r2SCAN gives Al5Co4V(1 0 1) surface (P4/mmm) (11.0 Å thick film) (remark: doubtful) an E_vac − EF of 4.19 eV.
r2SCAN predicts that a neutral Ga-on-Mg antisite (next to 4 Ga and 8 Mg) in SnGaMg6 (P4/mmm) (32-atom supercell, referenced to the pure elements) has an E_f of -0.09 eV.
PBEsol predicts that Zr substituting for Sn in Ba2SnBiO6 (Fm-3m) (1 in 4) has a D(E) averaged from about 0.4 eV below to about 0.4 eV above EF of 0.145 states/eV per atom.
LDA predicts that Ge at the As position (site 1 of 5) in In7As5Sb2 (Cm) (on 1 of 15 sublattice sites) (remark: doubtful: it includes the strain energy of another functional's geometry) has an energy of substitution of 1.02 eV.
PBEsol gives the (10-10) surface of La3IrSn3Ge2 (P-62m) (6.6 Å film) an E_vac − EF of 2.66 eV.
vdW-DF2 gives Al3Pd (P21/m) a D(E) averaged from about 0.4 eV below to about 0.4 eV above EF of 0.280 states/eV per atom.
r2SCAN predicts that CuAg4(1 0 0) surface (P4/nmm) (7.1 Å thick film) has a γ_surf of 1.14 J m-2.
r2SCAN+rVV10 predicts that a neutral Ge-on-Co antisite in Co4Hf3Ge2Si2 (Immm) (33-atom simulation cell) has a D(E) averaged from about 0.4 eV below to about 0.4 eV above EF of 0.463 states/eV per atom.
PBEsol gives a neutral missing Ga atom (site 4 of 5) in Ga5N2P3 (Cm) (30-atom simulation cell) (remark: doubtful: the moment doesn't fit the electron count, so bands are partly filled on this k-mesh) a net spin magnetisation per cell of 1.751 Bohr magnetons and a maximum atom-resolved spin moment of 0.290 Bohr magnetons.
PBEsol predicts that Ta5ZrC6(0 1 0) surface (Cmmm) (13.4 Å thick film) has a D(E) averaged from about 0.2 eV below to about 0.2 eV above EF of 0.305 states/eV per atom.
BEEF-vdW gives a neutral Cu-on-Y antisite in YCuSi (P-6m2) (36-atom cell) a D(E) averaged from about 0.4 eV below to about 0.4 eV above EF of 0.587 states/eV per atom.
r2SCAN predicts that fergusonite NbLuO4(0 1 0) surface (C2/c) (16.2 Å thick film) has a valence band maximum below the vacuum level of 7.49 eV.
PBEsol+D3(BJ) predicts that a neutral Sb-on-As antisite (site 4 of 5) in Al8PAs5Sb2 (Pm) (48-atom supercell, referenced to the pure elements) (remark: doubtful: it includes the strain energy of another functional's geometry) has an E_f of 0.63 eV.
vdW-DF-cx predicts that Bi at the Si position (next to 4 Hf, 4 Nb and 1 Zr) in Nb2ZrHfSi2 (I4mm) (on 1 of 10 sublattice sites) (remark: doubtful: it includes the strain energy of another functional's geometry) has an energy of substitution of 1.97 eV.
PBEsol gives a neutral missing Cr atom (14-fold site) in IrCr5 (P4/mmm) (24-atom supercell, Cr-rich conditions) an E_f of 2.78 eV.
BEEF-vdW predicts that Ba2Ag (P31m) has a D(E) averaged from about 0.4 eV below to about 0.4 eV above EF of 1.159 states/eV per atom.